Simulation summary

r²SCAN run on Ba4GeSe2 in #122 finished: formation energy = -1.6 eV/atom
r2SCAN+rVV10, against HSE06's band edges run on GeS2 in #72, P(S) finished: defect's donor level, below the conduction-band bottom = 1.87 eV, defect's acceptor level, above the valence-band top = 2.06 eV, defect's deepest level, from the nearer band edge = 1.16 eV, peak energy of the acceptor's emission = 1.73 eV, defect's classical barrier to capture = 2.27 eV
r²SCAN run on V5B2HSe in #140 finished: net magnetic moment = 0.0 μB/atom
r²SCAN run on Zn15Hf16OsO48 (101) surface in #1 (remark: may be polar) finished: surface energy = 1.6 J/m2
r²SCAN run on Ni3Ga3Al (101) surface in #142 (remark: on the Ni3Ga2Al2 side of (101), nearest to Ni) finished: barrier to splitting gaseous H2 in r2SCAN = 0.08 eV
r²SCAN run on CsRbPdTeO5 in #59 finished: density = 5.80 g/cm³, cohesive energy = 3.72 eV/atom
r2SCAN+U run on Cr3VO6 in #148 finished: formation energy = -2.4 eV/atom
r2SCAN+rVV10 run on MgTeO3 in P6322, (0001) surface finished: surface energy = 0.1 J/m2
r²SCAN run on TaWMnSi6 in I4mm (remark: the magnetic order is undecided) finished: net magnetic moment = 0.1 μB/atom
r2SCAN+rVV10 run on Rb2ClF·2H2O in #25 finished: formation energy = -1.7 eV/atom
r²SCAN run on Ge3Si (10-13) surface in #156 (remark: may be polar) finished: surface energy = 1.3 J/m2
Slack's formula on r2SCAN's elastic constants run on Cu16ZnGa15Se16S15I in #1 finished: lattice thermal conductivity at 300 K by Slack's formula = 1.0 W/(m K)
GGA-PBEsol run on RhTe in #164 finished: shear modulus = 13 GPa, Young's modulus = 36 GPa
r²SCAN run on KC6Sb3 in #164 finished: calculated band gap = 0.0 eV
r2SCAN+rVV10 run on OsSbS in #4 finished: volume = 19 Å³/atom
HSE run on Zn4PS2Br in #121 finished: calculated band gap = 2.7 eV